Relaxed structures from a DFT study of SiF4 adsorbed on Si-terminated Mo3Si(110) precovered with 14.8 Si per nm²

They can include metastable forms and reference structures, such as a clean host or a free molecule. Learned potentials proposed many of the starting structures, and made any amorphous part.

A slab (F4Mo48Si45), relaxed in rev-vdW-DF2 with the first 32 atoms held:
97
Lattice="11.9807 0 0 -3.9936 11.2955 0 0 0 27.5" pbc="T T F"
Si 5.99 0 6
Si 9.984 1.412 6
Si 1.997 2.824 6
Si 5.99 4.236 6
Si -1.997 5.648 6
Si 1.997 7.06 6
Si 5.99 8.472 6
Si -1.997 9.884 6
Mo 0.499 0.706 6.865
Mo 3.494 0.706 6.865
Mo -0.499 3.53 6.865
Mo 8.486 3.53 6.865
Mo 4.493 6.354 6.865
Mo 7.488 6.354 6.865
Mo 0.499 9.178 6.865
Mo 3.494 9.178 6.865
Mo 7.987 0.706 7.729
Mo 5.99 2.118 7.729
Mo 3.994 3.53 7.729
Mo 1.997 4.942 7.729
Mo 0 6.354 7.729
Mo -1.997 7.766 7.729
Mo 7.987 9.178 7.729
Mo 5.99 10.589 7.729
Mo 1.498 2.118 8.594
Mo 10.483 2.118 8.594
Mo 6.489 4.942 8.594
Mo 9.485 4.942 8.594
Mo 2.496 7.766 8.594
Mo 5.491 7.766 8.594
Mo -1.498 10.589 8.594
Mo 1.498 10.589 8.594
Si -0.002 0.004 9.44
Si 3.997 1.393 9.433
Si -0.009 4.235 9.44
Si 4.003 5.647 9.437
Si -0.004 8.49 9.429
Si 3.994 9.882 9.439
Si 7.993 2.826 9.47
Si 7.981 7.057 9.47
Mo 9.429 0.663 10.301
Mo 6.523 0.767 10.331
Mo 5.479 3.482 10.304
Mo 2.517 3.579 10.327
Mo 1.478 6.305 10.326
Mo -1.485 6.402 10.306
Mo -2.532 9.116 10.33
Mo 6.542 9.222 10.298
Mo 1.993 0.727 11.098
Mo 0.007 2.119 11.14
Mo 3.988 7.765 11.129
Mo 2.001 9.152 11.096
Mo 9.965 3.519 11.178
Mo 7.988 4.942 11.177
Mo 6.009 6.365 11.182
Mo 0.001 10.587 11.257
Mo 4.352 2.044 12.093
Mo 0.378 4.797 12.109
Mo 3.619 5.099 12.11
Mo -0.36 7.85 12.085
Mo 4.388 10.453 12.133
Mo 7.587 10.717 12.128
Mo 7.534 2.178 12.332
Mo 8.438 7.697 12.326
Si 6.076 0.027 12.71
Si 9.98 1.276 12.668
Si 5.957 4.135 12.732
Si -1.953 5.752 12.738
Si 5.992 8.599 12.664
Si -2.09 9.849 12.712
Si 2.054 2.995 12.798
Si 1.947 6.903 12.796
Si 1.012 0.983 13.614
Si 2.934 8.931 13.63
Si 3.336 0.345 13.721
Si -1.034 3.299 13.694
Si 5.042 6.578 13.714
Si 8.619 3.918 13.831
Si 7.37 5.958 13.839
Si 0.612 9.572 13.763
Si 4.124 3.646 14.268
Si -0.087 6.256 14.264
Si 8.537 0.475 14.434
Si 5.547 1.664 14.39
Si -1.514 8.227 14.407
Si 7.451 9.383 14.425
Si 11.053 0.433 14.829
Si 0.938 4.117 14.763
Si 3.061 5.753 14.769
Si 4.917 9.402 14.814
Si 7.557 2.382 15.361
Si 8.444 7.491 15.356
F 2.886 1.695 17.05
F -2.185 10.655 17.157
F 0.37 10.902 17.353
Si 2.977 0.264 17.703
F 2.843 0.398 19.265

A slab (F4Mo48Si45), relaxed in rev-vdW-DF2 with the first 32 atoms held:
97
Lattice="11.9807 0 0 -3.9936 11.2955 0 0 0 27.5" pbc="T T F"
Si 5.99 0 6
Si 9.984 1.412 6
Si 1.997 2.824 6
Si 5.99 4.236 6
Si -1.997 5.648 6
Si 1.997 7.06 6
Si 5.99 8.472 6
Si -1.997 9.884 6
Mo 0.499 0.706 6.865
Mo 3.494 0.706 6.865
Mo -0.499 3.53 6.865
Mo 8.486 3.53 6.865
Mo 4.493 6.354 6.865
Mo 7.488 6.354 6.865
Mo 0.499 9.178 6.865
Mo 3.494 9.178 6.865
Mo 7.987 0.706 7.729
Mo 5.99 2.118 7.729
Mo 3.994 3.53 7.729
Mo 1.997 4.942 7.729
Mo 0 6.354 7.729
Mo -1.997 7.766 7.729
Mo 7.987 9.178 7.729
Mo 5.99 10.589 7.729
Mo 1.498 2.118 8.594
Mo 10.483 2.118 8.594
Mo 6.489 4.942 8.594
Mo 9.485 4.942 8.594
Mo 2.496 7.766 8.594
Mo 5.491 7.766 8.594
Mo -1.498 10.589 8.594
Mo 1.498 10.589 8.594
Si -0.002 0.004 9.44
Si 3.997 1.393 9.433
Si -0.009 4.235 9.44
Si 4.003 5.647 9.437
Si -0.004 8.49 9.429
Si 3.994 9.882 9.439
Si 7.993 2.826 9.47
Si 7.981 7.057 9.47
Mo 9.429 0.663 10.301
Mo 6.523 0.767 10.331
Mo 5.479 3.482 10.304
Mo 2.517 3.579 10.328
Mo 1.478 6.305 10.326
Mo -1.485 6.402 10.306
Mo -2.532 9.116 10.33
Mo 6.542 9.222 10.298
Mo 1.993 0.727 11.098
Mo 0.007 2.119 11.141
Mo 3.988 7.765 11.129
Mo 2.001 9.151 11.096
Mo 9.965 3.519 11.178
Mo 7.988 4.942 11.177
Mo 6.008 6.365 11.182
Mo 0.001 10.587 11.257
Mo 4.352 2.044 12.093
Mo 0.378 4.797 12.109
Mo 3.619 5.099 12.11
Mo -0.36 7.85 12.085
Mo 4.388 10.453 12.133
Mo 7.587 10.717 12.127
Mo 7.534 2.178 12.332
Mo 8.438 7.697 12.326
Si 6.075 0.027 12.71
Si 9.98 1.276 12.668
Si 5.957 4.135 12.733
Si -1.953 5.752 12.738
Si 5.992 8.599 12.663
Si -2.091 9.849 12.711
Si 2.054 2.995 12.798
Si 1.947 6.903 12.796
Si 1.011 0.983 13.614
Si 2.934 8.931 13.63
Si 3.335 0.345 13.721
Si -1.033 3.299 13.693
Si 5.042 6.578 13.714
Si 8.62 3.917 13.831
Si 7.37 5.957 13.839
Si 0.612 9.572 13.763
Si 4.124 3.646 14.269
Si -0.086 6.257 14.264
Si 8.537 0.475 14.434
Si 5.547 1.663 14.39
Si -1.514 8.226 14.407
Si 7.451 9.382 14.424
Si 11.053 0.431 14.83
Si 0.938 4.117 14.764
Si 3.062 5.753 14.77
Si 4.918 9.402 14.814
Si 7.558 2.382 15.361
Si 8.444 7.49 15.356
F 2.855 1.654 17.046
F -2.216 10.616 17.178
F 0.34 10.862 17.357
Si 2.949 0.228 17.71
F 2.825 0.374 19.271

A slab (F4Mo48Si45), relaxed in rev-vdW-DF2 with the first 32 atoms held:
97
Lattice="11.9807 0 0 -3.9936 11.2955 0 0 0 27.5" pbc="T T F"
Si 5.99 0 6
Si 9.984 1.412 6
Si 1.997 2.824 6
Si 5.99 4.236 6
Si -1.997 5.648 6
Si 1.997 7.06 6
Si 5.99 8.472 6
Si -1.997 9.884 6
Mo 0.499 0.706 6.865
Mo 3.494 0.706 6.865
Mo -0.499 3.53 6.865
Mo 8.486 3.53 6.865
Mo 4.493 6.354 6.865
Mo 7.488 6.354 6.865
Mo 0.499 9.178 6.865
Mo 3.494 9.178 6.865
Mo 7.987 0.706 7.729
Mo 5.99 2.118 7.729
Mo 3.994 3.53 7.729
Mo 1.997 4.942 7.729
Mo 0 6.354 7.729
Mo -1.997 7.766 7.729
Mo 7.987 9.178 7.729
Mo 5.99 10.589 7.729
Mo 1.498 2.118 8.594
Mo 10.483 2.118 8.594
Mo 6.489 4.942 8.594
Mo 9.485 4.942 8.594
Mo 2.496 7.766 8.594
Mo 5.491 7.766 8.594
Mo -1.498 10.589 8.594
Mo 1.498 10.589 8.594
Si -0.002 0.004 9.44
Si 3.996 1.393 9.433
Si -0.009 4.235 9.44
Si 4.003 5.647 9.437
Si -0.004 8.49 9.429
Si 3.994 9.882 9.439
Si 7.993 2.826 9.47
Si 7.981 7.057 9.47
Mo 9.429 0.663 10.301
Mo 6.523 0.767 10.331
Mo 5.479 3.482 10.304
Mo 2.517 3.579 10.328
Mo 1.478 6.305 10.326
Mo -1.485 6.402 10.306
Mo -2.532 9.116 10.33
Mo 6.542 9.222 10.298
Mo 1.993 0.727 11.098
Mo 0.007 2.119 11.141
Mo 3.988 7.765 11.129
Mo 2.001 9.151 11.097
Mo 9.965 3.519 11.178
Mo 7.988 4.942 11.177
Mo 6.009 6.365 11.182
Mo 0.001 10.587 11.257
Mo 4.352 2.044 12.093
Mo 0.378 4.797 12.109
Mo 3.619 5.099 12.11
Mo -0.36 7.851 12.085
Mo 4.388 10.453 12.133
Mo 7.587 10.717 12.127
Mo 7.534 2.178 12.332
Mo 8.438 7.697 12.326
Si 6.075 0.028 12.71
Si 9.98 1.276 12.668
Si 5.957 4.135 12.733
Si -1.953 5.752 12.738
Si 5.992 8.599 12.664
Si -2.091 9.849 12.712
Si 2.054 2.995 12.798
Si 1.947 6.903 12.796
Si 1.012 0.983 13.614
Si 2.935 8.93 13.63
Si 3.336 0.345 13.721
Si -1.033 3.298 13.693
Si 5.043 6.577 13.713
Si 8.62 3.917 13.831
Si 7.372 5.957 13.84
Si 0.614 9.572 13.763
Si 4.123 3.646 14.269
Si -0.087 6.257 14.264
Si 8.537 0.476 14.434
Si 5.547 1.664 14.39
Si -1.513 8.228 14.408
Si 7.451 9.382 14.425
Si 11.054 0.432 14.829
Si 0.938 4.119 14.764
Si 3.062 5.754 14.769
Si 4.918 9.403 14.815
Si 7.558 2.383 15.361
Si 8.445 7.49 15.356
F 2.821 1.694 17.04
F -2.186 10.626 17.161
F 0.359 10.947 17.383
Si 2.944 0.274 17.71
F 2.788 0.422 19.269

A slab (F4Mo48Si45), relaxed in rev-vdW-DF2 with the first 32 atoms held:
97
Lattice="11.9807 0 0 -3.9936 11.2955 0 0 0 27.5" pbc="T T F"
Si 5.99 0 6
Si 9.984 1.412 6
Si 1.997 2.824 6
Si 5.99 4.236 6
Si -1.997 5.648 6
Si 1.997 7.06 6
Si 5.99 8.472 6
Si -1.997 9.884 6
Mo 0.499 0.706 6.865
Mo 3.494 0.706 6.865
Mo -0.499 3.53 6.865
Mo 8.486 3.53 6.865
Mo 4.493 6.354 6.865
Mo 7.488 6.354 6.865
Mo 0.499 9.178 6.865
Mo 3.494 9.178 6.865
Mo 7.987 0.706 7.729
Mo 5.99 2.118 7.729
Mo 3.994 3.53 7.729
Mo 1.997 4.942 7.729
Mo 0 6.354 7.729
Mo -1.997 7.766 7.729
Mo 7.987 9.178 7.729
Mo 5.99 10.589 7.729
Mo 1.498 2.118 8.594
Mo 10.483 2.118 8.594
Mo 6.489 4.942 8.594
Mo 9.485 4.942 8.594
Mo 2.496 7.766 8.594
Mo 5.491 7.766 8.594
Mo -1.498 10.589 8.594
Mo 1.498 10.589 8.594
Si 0 0.001 9.439
Si 3.998 1.394 9.429
Si -0.01 4.237 9.437
Si 4.002 5.649 9.44
Si -0.003 8.49 9.433
Si 3.995 9.88 9.44
Si 7.993 2.827 9.47
Si 7.981 7.057 9.47
Mo 9.433 0.662 10.298
Mo 6.526 0.768 10.33
Mo 5.479 3.482 10.306
Mo 2.515 3.579 10.326
Mo 1.476 6.304 10.328
Mo -1.486 6.401 10.304
Mo -2.53 9.116 10.331
Mo 6.545 9.221 10.302
Mo 1.992 0.732 11.096
Mo 0.005 2.118 11.128
Mo 3.987 7.764 11.141
Mo 2 9.157 11.098
Mo 9.966 3.518 11.183
Mo 7.986 4.942 11.177
Mo 6.009 6.365 11.178
Mo -0.001 10.592 11.257
Mo 4.353 2.033 12.085
Mo 0.374 4.784 12.11
Mo 3.615 5.086 12.11
Mo -0.359 7.839 12.093
Mo 4.393 10.463 12.127
Mo 7.593 10.727 12.134
Mo 7.536 2.188 12.326
Mo 8.44 7.706 12.332
Si 6.084 0.035 12.711
Si 9.981 1.285 12.663
Si 5.946 4.132 12.738
Si -1.964 5.749 12.732
Si 5.993 8.608 12.669
Si -2.082 9.857 12.71
Si 2.045 2.98 12.795
Si 1.939 6.888 12.797
Si 1.063 0.95 13.631
Si 2.984 8.899 13.614
Si -1.052 3.307 13.716
Si 5.025 6.586 13.692
Si 0.66 9.536 13.72
Si 3.385 0.31 13.764
Si 8.601 3.928 13.841
Si 7.353 5.968 13.832
Si 4.079 3.627 14.264
Si -0.131 6.237 14.269
Si 8.519 0.505 14.423
Si 5.506 1.658 14.406
Si -1.556 8.218 14.388
Si 7.432 9.413 14.435
Si 11.055 0.489 14.812
Si 0.931 4.13 14.769
Si 3.054 5.768 14.764
Si 4.919 9.458 14.832
Si 7.527 2.396 15.358
Si 8.414 7.506 15.361
F 0.978 8.275 17.09
F 2.146 10.567 17.177
F -0.421 10.427 17.312
Si 0.929 9.723 17.711
F 1.015 9.618 19.278

A slab (F4Mo48Si45), relaxed in rev-vdW-DF2 with the first 32 atoms held:
97
Lattice="11.9807 0 0 -3.9936 11.2955 0 0 0 27.5" pbc="T T F"
Si 5.99 0 6
Si 9.984 1.412 6
Si 1.997 2.824 6
Si 5.99 4.236 6
Si -1.997 5.648 6
Si 1.997 7.06 6
Si 5.99 8.472 6
Si -1.997 9.884 6
Mo 0.499 0.706 6.865
Mo 3.494 0.706 6.865
Mo -0.499 3.53 6.865
Mo 8.486 3.53 6.865
Mo 4.493 6.354 6.865
Mo 7.488 6.354 6.865
Mo 0.499 9.178 6.865
Mo 3.494 9.178 6.865
Mo 7.987 0.706 7.729
Mo 5.99 2.118 7.729
Mo 3.994 3.53 7.729
Mo 1.997 4.942 7.729
Mo 0 6.354 7.729
Mo -1.997 7.766 7.729
Mo 7.987 9.178 7.729
Mo 5.99 10.589 7.729
Mo 1.498 2.118 8.594
Mo 10.483 2.118 8.594
Mo 6.489 4.942 8.594
Mo 9.485 4.942 8.594
Mo 2.496 7.766 8.594
Mo 5.491 7.766 8.594
Mo -1.498 10.589 8.594
Mo 1.498 10.589 8.594
Si 0 0.001 9.439
Si 3.997 1.394 9.429
Si -0.01 4.237 9.437
Si 4.002 5.649 9.44
Si -0.003 8.49 9.433
Si 3.995 9.88 9.44
Si 7.993 2.827 9.47
Si 7.981 7.057 9.47
Mo 9.433 0.662 10.298
Mo 6.526 0.767 10.33
Mo 5.479 3.482 10.306
Mo 2.515 3.579 10.326
Mo 1.476 6.304 10.327
Mo -1.486 6.401 10.304
Mo -2.53 9.117 10.331
Mo 6.546 9.221 10.302
Mo 1.992 0.732 11.096
Mo 0.005 2.119 11.128
Mo 3.987 7.764 11.141
Mo 2 9.157 11.098
Mo 9.966 3.518 11.183
Mo 7.986 4.942 11.177
Mo 6.009 6.365 11.178
Mo -0.001 10.592 11.256
Mo 4.354 2.033 12.085
Mo 0.374 4.784 12.11
Mo 3.615 5.086 12.11
Mo -0.359 7.839 12.094
Mo 4.393 10.463 12.127
Mo 7.593 10.727 12.134
Mo 7.536 2.188 12.326
Mo 8.44 7.706 12.332
Si 6.084 0.035 12.712
Si 9.982 1.285 12.663
Si 5.945 4.132 12.739
Si -1.964 5.749 12.733
Si 5.994 8.608 12.669
Si -2.082 9.857 12.71
Si 2.045 2.98 12.795
Si 1.938 6.888 12.797
Si 1.064 0.949 13.631
Si 2.985 8.898 13.614
Si -1.051 3.307 13.716
Si 5.025 6.586 13.691
Si 0.661 9.536 13.719
Si 3.385 0.309 13.764
Si 8.602 3.928 13.84
Si 7.352 5.968 13.83
Si 4.076 3.627 14.265
Si -0.13 6.238 14.27
Si 8.519 0.505 14.423
Si 5.506 1.659 14.406
Si -1.558 8.217 14.387
Si 7.433 9.412 14.435
Si 11.056 0.488 14.812
Si 0.931 4.13 14.77
Si 3.054 5.769 14.764
Si 4.919 9.459 14.832
Si 7.528 2.397 15.357
Si 8.413 7.504 15.361
F 0.953 8.292 17.085
F 2.158 10.564 17.173
F -0.411 10.466 17.318
Si 0.929 9.738 17.709
F 1.022 9.627 19.276
